DFT results

## α-cristobalite SiO2(101) with 4.9 single silanols per nm², band of the antisymmetric C-H stretch of CH3 bonded to Si (6 modes per cell) at the reacting site before the step O-SiMe3* + AlMe3 → O-AlMe2* + SiMe4 (earlier: SiMe3(NMe2) binds at O-H and loses NMe2 as HNMe2), 1.6 nm² cell
PBEsol results
remark: not checked against measurements
infrared intensity (per cell, field normal to the surface): 7.8 km/mol